Computed values

1. LaAgMo2O8 [I-4, tetragonal], +1.5% biaxial strain in the (001) plane: r2SCAN meta-GGA static relative permittivity 13.6
2. YGaP2 [P-4m2, tetragonal]: GLLB-SC theoretical minimum direct band gap 1.334 eV
3. Ca3Sb2S4Te2 [R-3m]: HSE06+D3(BJ) effective mass of electrons 0.21 m₀
4. SrCu3Ag2 [P6/mmm, hexagonal]: MS2 (remark: doubtful: it includes the strain energy of another functional's geometry) E_f -0.01 eV/atom
5. Ga2In4N3As3 [Pmm2, orthorhombic]: HSE06 hybrid DFT E_f -0.01 eV/atom
6. BaPdSe2O6 [C2/c, monoclinic]: MACE-MPA-0 (machine-learned potential) cell volume per atom 17.8 Å³ per atom
7. RhCuAl [P-3m1]: HSE12 cell volume per atom 12.9 Å³ per atom
8. TiMoPtAl3 [Amm2]: GGA-PBEsol incompressibility 166 GPa
9. Fr2PtH2 [I4/mmm, tetragonal]: r2SCAN meta-GGA average high-frequency dielectric constant 4.812, n_avg (long-wavelength limit, mean over directions) 2.194
10. In2AlGaSe4 [P1, triclinic], -1.6% biaxial strain in the (001) plane: GGA-PBEsol (remark: doubtful: the gap is so narrow that the bands may be crossed or inverted) theoretical energy band gap 0.11 eV
11. Al3BN2P2 [P-4m2, tetragonal]: r2SCAN meta-GGA E_f -0.88 eV/atom
12. orthorhombic CdP2, -1.5% uniaxial strain along [010]: PBEsol+D3 strain energy per atom 0.958 meV atom⁻¹, uniaxial stress σ (positive in tension) -0.909 GPa
13. A15 Nb3Sb: optB86b-vdW density of states within about 0.2 eV of the Fermi energy 0.600 states/eV per atom
14. TaVN [P-3m1, trigonal]: OFR2 cell volume per atom 11.9 Å³ per atom
15. ZrTiGe2O8 [Immm, orthorhombic]: DFT-LDA theoretical energy band gap 1.34 eV
16. CsAlC2S6 [R-3, rhombohedral]: GGA-PBEsol E_f -0.29 eV/atom